Computed values

With HISS, we obtain for a Mo substitutional on Ga in monoclinic Ga₂O₃ (Ga site type: 6 × O at mean 2.00 Å, spin polarization 2 μB at q = +1 and 3 μB at q = 0) (remark: the host also self-traps holes; from an extrapolated curve; such barriers missed their lab check, and real ones can be far lower) a classical hole-capture energy barrier from the crossing of the configuration-coordinate curves, initial charge 0 of 1.58 eV. Calculations on the band of the Si-H stretch of SiH bonded to three Rh (one mode per cell) at the reacting site before the step SiH3* → SiH2* + H* (earlier: SiH4 dissociates at its bond to H) on Rh(111) with no preadsorbed species (cell area 1.0 nm²) with r2SCAN+rVV10 (remark: not checked against measurements; two H had left the Si atom beforehand, which the equation doesn't show) yield an infrared intensity I⊥ (per cell, field perpendicular to the surface plane) of 38 km/mol. Calculations on a N substitutional on C paired with a B substitutional on C in zinc-blende SiC (3C polytype, charge +1, spin 1/2, about Cs symmetry, nucleus: N with 4 Si at 1.88 to 1.92 Å, part of the defect, 3.11 Å from the atom with the most spin) with r2SCAN on HSE06 geometries yield a ¹⁴N quadrupole coupling constant e²qQ/h of -0.35 MHz and a spin density integrated over the atom's Voronoi cell of -0.001 electrons. With harmonic transition-state theory on r2SCAN+rVV10//rev-vdW-DF2, we obtain for the loss of one H atom from adsorbed CH₃CH₂I to the Mo(110) surface, leaving CH₃CHI* and H*, at a chlorine precoverage of 8.9 atoms per nm² (surface cell area 1.12 nm²) (remark: the same calculation in rev-vdW-DF2 missed its lab check on clean surfaces' barriers; the layer rearranges into a higher form than its reference, and a lower one may exist) a log₁₀ of the forward rate constant kf (s⁻¹) at 200 °C of -6.1, a log₁₀ of the forward rate constant kf (s⁻¹) at 300 °C of -2.9, a log₁₀ of the forward rate constant kf (s⁻¹) at 400 °C of -0.7, a log10 of the reverse rate constant in s⁻¹ at 300 °C, per site at unit coverages of 8.6 and a log10 of the unblocked reaction probability per gas-surface encounter at 300 °C (no blocking by the layer) of -16.2. With LDA, we obtain for Sr/W co-substituted Pca2₁ ZrO₂ (Sr on 6.25% of cation sites, W on 6.25% of cation sites) (mechanically free, single SQS configuration Zr₂₈Sr₂W₂O₆₄, uniform polarization flip, spacer layers turn polar and polar layers turn into spacers) (remark: the same calculation in r2SCAN+rVV10 missed its lab check; real films switch at far lower fields) a forward intrinsic coercive field (maximum-slope estimate from the switching path) of 7.9 MV/cm and an intrinsic coercive field from the maximum slope of the switching path, backward of 9.0 MV/cm. With r²SCAN, we obtain for a freestanding nanowire (growth direction [0001], diameter 0.58 nm) of Ti in P6₃/mmc (7 atoms per period) (remark: not checked against measurements; partly reconstructed from the ideal cut; magnetic here, unlike the bulk, perhaps spuriously) an energy per atom relative to the bulk crystal at 0 K of 1.661 eV per atom and a surface excess energy based on nominal area at 0 K of 2.22 J/m². Calculations on N on O's site next to N on O's site in Si2N2O in Cmc21 (in its lowest form at each charge) with HSE06 (remark: not checked against measurements) yield a relaxation volume in charge state 0 of 8.4 Å3, a slope of the defect formation energy versus biaxial strain in the (001) plane (tensile positive) for charge state 0 of -147 meV/% and a dE_f/dε (uniaxial stress ∥ [100], tensile ε > 0, q = 0) of -12 meV/%. Calculations on the aqueous cleavage of the Si-H bond of Si-H at a corner of a ten-atom cage cut from silicon and capped with H, as on a (111) face (a cluster model of silicon) by HF with H3O⁺ (3 additional explicit water molecules, 1 M preassociated etchant, direct pathway without adduct formation) with ωB97M-V/SMD//B3LYP-D4 (remark: this method missed its lab check; the change with temperature is unreliable) yield a largest free energy barrier at 80 °C measured from the reactants or any preceding minimum of 152.9 kJ mol⁻¹ and a log10 of the per-bond transition state theory rate in s⁻¹ at 80 °C with 1 M preformed etchant complex of -9.7. With r2SCAN-D4/SMD//B3LYP-D4, we obtain for the attack of aqueous HF₂⁻, accompanied by NH₄⁺, that breaks the Ge–Ge bond of the Ge cluster model GeH(GeH₃)(OH)-GeH₃ (3 additional explicit water molecules, 1 M preassociated etchant, direct pathway without adduct formation) (remark: this method missed its lab check; the change with temperature is unreliable; a lower path may exist; ωB97M-V's barriers for Ge and SiGe are far above those from measured etch rates) a log10 of the per-bond transition state theory rate in s⁻¹ at 80 °C with 1 M preformed etchant complex of -8.2. Calculations on an F atom (bonded to Al of the surface; one of 2 alike) of reacted F2 (split into 2 × F (on Al)) on bare (111)-oriented aluminum surface (θ = 0.91 nm⁻²) with RPBE ΔSCF on r2SCAN+rVV10 geometries (remark: its lab check passed, but had no case like this; other products may be lower) yield a F 1s core-level binding energy (CLBE, Fermi-level reference, aligned to one measured peak) of 683.77 eV. With r2SCAN molecular dynamics, we obtain for the Sb primary knock-on atom (PKA) in Sb₂Te₃ (tetradymite, 6 Te neighbours, 140 atoms, 0 K, r2SCAN+rVV10 lattice, kick direction [-1 0.39 0.61 0.14], 19° off the nearest bond, impact parameter 1.0 Å at the Te atom 2.8 Å downstream, one simulation after a 20.6 eV kick) a potential energy increase ΔU with respect to the ideal lattice after 859.51 fs of 7.80 eV and a potential energy increase ΔU with respect to the ideal lattice after 1294.51 fs of 6.92 eV. With RPBE//r2SCAN+rVV10, we obtain for the reaction 1/2 I2(g) → I(surface) on Ru(0001) surface carrying 11.9 adsorbed iodine atoms per nm², with no termination before adsorption (0.76 nm² surface cell) (remark: r2SCAN+rVV10 missed its lab check; a rebuilt layer, which a real surface needn't reach) a mean reaction energy between zero coverage and this coverage of -0.50 eV and an incremental reaction energy, averaged from 7.9 per nm² up to this coverage of 0.37 eV. Calculations on a Li substitutional on Ga paired with a Fe substitutional on Ga in GaN (charge -2, spin 5/2, about Cs symmetry, nucleus: Fe with 4 N at 1.88 to 2.02 Å, part of the defect and with the most spin) with HSE06 (remark: transition-metal guests' couplings missed their lab check; the orbital term is left out, and may be large) yield a principal component of the ⁵⁷Fe hyperfine tensor (smallest in absolute value) of -13.6 MHz, a principal value of A(⁵⁷Fe) with the middle absolute value of -14.0 MHz, a ⁵⁷Fe hyperfine A-tensor principal value (largest in magnitude) of -14.4 MHz and a core polarisation contribution to the ⁵⁷Fe Fermi contact coupling of -27.1 MHz. Calculations on a Hf atom (in C6H17HfN2O; bonded to O and 2 N, and to 3 O of the surface) of the adsorbed product of the step O-Hf(NEtMe)3* + H2O → O-Hf(NEtMe)2(OH)* + HNEtMe (earlier: Hf(NEtMe)4 binds at O-H and loses NEtMe as HNEtMe) on InGaZnO₄ (amorphous, 6.9 surface OH per nm²) (θ = 0.86 nm⁻²) with r2SCAN+rVV10 (remark: one small patch, and a learned potential made the glass; the surface is metastable, as it has a lower form; the product may have lower forms) yield a bond length d(Hf-O) of 1.94 angstrom, a min. Hf-N bond distance of 2.04 angstrom, a Hf-N bond length (max) of 2.35 angstrom, a shortest Hf–O_surf bond distance of 2.13 angstrom, a distance from Hf to the farthest surface O atom bonded to it of 2.25 angstrom and a vertical position with respect to the top non-H surface atom prior to adsorption of 0.5 angstrom. With r2SCAN molecular dynamics, we obtain for one impact of a neutral 25 eV Ar atom on Si(100)-(2×1), with one H on each dimer atom, after adding 5.1 HF per nm² (incident at 90° to the surface plane, undeflected path 1.55 Å from F and 1.44 Å from Si, respectively 0.4 Å above and 0.5 Å below the highest host atom, depth positive below that atom, target temperature 0 K) (remark: one trajectory, not a mean) a nearest-neighbor distance dNN of the projectile at 32.3 fs of 1.96 angstrom, a nearest-neighbor distance dNN of the projectile at 39.9 fs of 1.93 angstrom, a nearest-neighbor distance dNN of the projectile at 93.1 fs of 2.53 angstrom, a nearest-neighbor distance dNN of the projectile at 201.8 fs of 2.71 angstrom, a nearest-neighbor distance dNN of the projectile at 327.3 fs of 2.58 angstrom and a nearest-neighbor distance dNN of the projectile at 423.6 fs of 3.29 angstrom. With HSE06-D3(BJ)//r2SCAN+rVV10, we obtain for the reaction F* + H* → HF(g) (recombinative desorption) at the two atoms of one dimer (Ge-F and Ge-H) on otherwise H-terminated Ge(001)-(2×1) (2.56 nm² surface cell) (remark: r2SCAN+rVV10 missed its lab check on barriers) a barrier height of 1.82 eV and a reverse barrier height with respect to the products in their adsorbed state of 0.46 eV. Calculations on interstitial H paired with a Zn substitutional on Al in alpha-Al₂O₃ in R-3c (charge -1, spin 1/2, about C3 symmetry, nucleus: Zn with 1 H at 1.77 Å and 6 O at 1.99 to 2.15 Å, part of the defect, 1.77 Å from the atom with the most spin) with r2SCAN on HSE06 geometries (remark: this charge is never the stable one) yield a ⁶⁷Zn quadrupolar coupling constant CQ of 3.44 MHz and a spin density integrated over the atom's Voronoi cell of 0.029 electrons. Calculations on an O atom (bonded to 1 In, 2 Ga and 1 Zn at 1.83 to 2.33 Å) in In-Ga-Zn oxide (amorphous, 1:3:2 metal atomic ratio) (melt-quench model no. 8, without defects) with HSE06 on r2SCAN geometries (remark: such values missed their lab check; a learned potential made the glass) yield a ¹⁷O QCC (C_Q) of 2.25 MHz. Calculations on an O atom (of a hydroxyl; neighbours Ga at 2.02 Å (which has 5 O), In at 2.11 Å (5 O); H at 0.979 Å; 0.98 Å from the defect) at interstitial H (charge -1; as a hydroxyl; nearest metals Ga at 2.4 Å, Ga at 2.5 Å, In at 2.6 Å, Ga at 3.0 Å and Ga at 3.1 Å) in a-In-Ga-O (cation ratio In:Ga = 1:5) with HSE06 ΔSCF on r2SCAN geometries (remark: a learned potential made the glass; metals trap two of the electrons, and in HSE06 such forms are almost never as stable as charge +1; without the cell's charged background, about 0.2 eV higher per unit of positive charge) yield an O 1s BE shift vs. mean O BE of the defect-free film of 0.49 eV. With rev-vdW-DF2, we obtain for the reaction Ir(EtCp)(cod)* → Ir(cod)* + (EtCp)* on Ir(111) precovered with 3.7 CO per nm² (1.61 nm² cell, cod: 1,5-cyclooctadiene) (remark: the barrier may be too high, as the path starts above the reactants' lowest state; DFT didn't follow the whole path) an iridium-carbon distance in the activated complex (bond being broken) of 2.20 angstrom, a transition-state imaginary-mode wavenumber with immobile slab atoms, sign dropped of 71 1/cm, a net QTAIM charge on the adsorbate in the transition state of 0.46 e and a ZPVE correction to the forward barrier height of -0.08 eV. With r²SCAN, we obtain for an O atom (bonded to 1 Ga and 3 Zn at 1.90 to 1.98 Å) in a-Ga-Zn-O (cation ratio Ga:Zn = 1:1) (melt-quench model no. 6, without defects) (remark: such values missed their lab check; a learned potential made the glass) a ¹⁷O QCC (C_Q) of 2.72 MHz and an electric-field-gradient (EFG) asymmetry η of 0.53. With ωB97M-V/SMD//B3LYP-D4, we obtain for the second transition state in the aqueous cleavage of the Si-H bond of SiH(NH2)2-H (a cluster model of hydrogen-rich nitride or polysilazane) by water (3 further explicit waters, in pure water, associative path; at this point: 2 H transfers) a Si-H Wiberg bond order (bond to the leaving group) of 0.85, an IAO-derived charge of the silicon center of 1.27 e and an IAO charge on the leaving H of -0.23 e. With r2SCAN+rVV10//rev-vdW-DF2, we obtain for the reaction MoO2Cl2* → MoOCl2* + O* on Si-terminated tetragonal MoSi2(112) precovered with 4.8 Cl per nm² (1.24 nm² cell) (remark: the same calculation in rev-vdW-DF2 missed its lab check on clean surfaces' barriers; the surface itself rearranges; the layer rearranges into a higher form than its reference, and a lower one may exist; the saddle has no imaginary mode on a rigid slab) a reaction barrier measured from the adsorbed reactant of 0.30 eV. With HSE06, we obtain for 2% biaxially tensile-strained free-standing ML 2H-WS₂ containing one Ta_W defect (remark: such sites, shapes and spins missed their lab check) a total spin magnetization for charge state +1 of 0.0 μB, a d(Ta–S) to the nearest neighbour at q = +1 of 2.45 angstrom, a net atomic charge of Ta from Bader analysis, charge state +1 of 1.90 e, a total spin magnetization for charge state 0 of 1 μB, a d(Ta–S) to the nearest neighbour at q = 0 of 2.46 angstrom and a net atomic charge of Ta from Bader analysis, charge state 0 of 1.89 e. Calculations on the reaction WF6 → WF5* + F* (dissociative adsorption) on bare Pt(111) facet (1.07 nm² surface cell) with RPBE//r2SCAN+rVV10 (remark: not checked against measurements; its electronic state is in doubt) yield an adsorption energy before reaction (negative if bound) of 0.30 eV, an energy change on going from the separated reactants to the product of 1.86 eV and a product energy referenced to the separated reactants, at the energetically preferred site found of 1.73 eV. With HSE06 on r2SCAN+rVV10 geometries, we obtain for a free-standing (101) film of 8 cation layers cut from polar orthorhombic (Pca21) Hf0.5Zr0.5O2 (polar axis c, Hf and Zr in alternate planes, at +1.5% biaxial strain, with 1 × (OH⁻ added on the positive face and H⁺ added on the negative face) per 38 Å² cell) (remark: not checked against measurements; sensitive to the arrangement of H; the k-mesh can miss a band edge) an ionization potential (IP) on the positive-polarization side of 7.68 eV, an ionisation potential at the negatively polarised face of 5.93 eV, an electron affinity (EA) on the face with positive polarisation charge of 3.14 eV, an electron affinity χ of the negatively poled surface of 1.39 eV and a computed Eg (counting any surface states) of 4.54 eV. With LAK on r2SCAN geometries, we obtain for a Zn atom (bonded to 5 O; 3.62 Å from the defect) at an O vacancy holding one H (charge -1; as H on metal; the missing O was bonded to 1 Ga and 3 Zn; nearest metals Ga at 1.7 Å, Zn at 1.9 Å, Zn at 2.1 Å, Zn at 2.3 Å and Ga at 3.5 Å) in a-Ga-Zn-O (cation ratio Ga:Zn = 1:2) (remark: such values missed their lab check; a learned potential made the glass; metals trap two of the electrons, and in HSE06 such forms are almost never as stable as charge +1) a C_Q(⁶⁷Zn) of -12.3 MHz. Calculations on the reaction Hf(Cp)* + H* → Hf* + CpH* on Hf/N-terminated HfN(100) with r2SCAN+rVV10//rev-vdW-DF2 (remark: this method puts whole depositions too far uphill) yield a ΔE_rxn (species adsorbed separately) of 1.72 eV. With PBE0-D3(BJ) on r2SCAN+rVV10 geometries, we obtain for one H2 molecule in non-crystalline GeO₂ (site of lowest insertion energy in one supercell, nearest atom of the unperturbed glass 2.91 Å from its center, tightest contact H–O 2.69 Å) (remark: not checked against measurements; a learned potential made the glass) a gas insertion energy E_ins (w.r.t. the free gas, negative for binding) of -0.12 eV. Calculations on Zn at the Ir(111)/TiN(111) coincidence interface with N-terminated TiN (A = 1.02 nm² per solute, coincidence lattice of 16:13 surface meshes, azimuthal rotation 13.9°, TiN strained by 0.8% and 0.8%) with r²SCAN (remark: not checked against measurements; an idealized interface, with no sites tried inside the TiN) yield a segregation energy at the preferred site with respect to the substitutional position in bulk Ir (negative = exothermic) of -0.84 eV. With r2SCAN+rVV10, we obtain for monoclinic (P21/c) HfO2 with Y on 6.25% of the cation sites and W on 3.12% of the cation sites (stress-free, one quasi-random Hf29Y2WO64 cell) an average Bader charge of Y of 2.24 e, an average Bader charge of Hf of 2.72 e, an average Bader charge of W of 3.13 e and an average Bader charge of O of -1.35 e. With r2SCAN on r2SCAN+rVV10 geometries, we obtain for a C atom (in C4H10AlO; bonded to 3 H and Al) of the adsorbed product of the step N-H* + AlMe2(OiPr) → N-AlMe(OiPr)* + CH4 on (111) surface of TiN with a full NH overlayer where the next nitrogen layer would lie (θ = 1.08 nm⁻²) (remark: an idealized termination; the product may have lower forms; the hole is probably overscreened in this small cell) a q_Bader(C) with the core hole (hole charge included) of -1.36 e and a Bader electron gain ΔN of the adsorbate in response to core ionization (overestimates the transferred charge) of 0.34.